Simulation summary

| Formula | System | Functional | Remark | Spacing between cation layers 1 and 2 (counted from the face with the higher vacuum level) [Å] | Spacing between cation layers 2 and 3 (counted from the face with the higher vacuum level) [Å] | Spacing between cation layers 3 and 4 (counted from the face with the higher vacuum level) [Å] | Spacing between cation layers 4 and 5 (counted from the face with the higher vacuum level) [Å] | Spacing between cation layers 5 and 6 (counted from the face with the higher vacuum level) [Å] | Spacing between cation layers 6 and 7 (counted from the face with the higher vacuum level) [Å] |
|---|---|---|---|---|---|---|---|---|---|
| unsupported (100) nanosheet comprising 8 cationic layers of t-Hf0.5Zr0.5O2 (P42/nmc) | indexed on a 3.6 × 3.6 × 5.2 Å cell, Hf and Zr in alternate planes, with 3 × (O added as a peroxide) on each face per 37 Å² cell | r²SCAN+rVV10 | not checked against measurements; it may have no barrier to the lower form; only metastable | 1.652 | 1.885 | 1.796 | 1.768 | 1.829 | 1.811 |